crystal; system; functional; remark; result
α-cristobalite SiO2(101) with 2.4 OSiMe3 and 2.4 OH per nm²; "C atom (bonded to 3 H and Al; one of 2 alike) of intact adsorbed AlMe2(OiPr), coverage 0.61 per nm²"; r²SCAN ΔSCF on r²SCAN+rVV10 geometries; "its lab check passed, but had no case like this; one of several forms of this termination"; C 1s XPS binding energy referred to the vacuum level of the surface before adsorption and calibrated to a single measured peak 287.49 eV
pristine monoclinic HfO₂(-111); "C atom (in C4H10N; bonded to N and 3 C) of reacted SiH2(NHtBu)2 (split into C4H12NSi (on Hf and O) and C4H10N (on Hf)), surface coverage 0.76 nm⁻²"; HSE06 ΔSCF on r²SCAN+rVV10 geometries; "its lab check passed, but had no case like this; other products may be lower"; C 1s XPS binding energy referred to the vacuum level of the surface before adsorption and calibrated to a single measured peak 290.95 eV
bare Ru(0001); "C atom (in C8H20N2Si; bonded to 3 H and C; C-C 1.52 Å; one of 3 alike) of reacted SiH2(NHtBu)2 (split into C8H21N2Si (on Ru) and H (on Ru)), coverage 0.63 per nm²"; r²SCAN ΔSCF on r²SCAN+rVV10 geometries; "its lab check passed, but had no case like this; other products may be lower"; E_B(C 1s) (E_F = 0, calibrated to one experimental line) 284.44 eV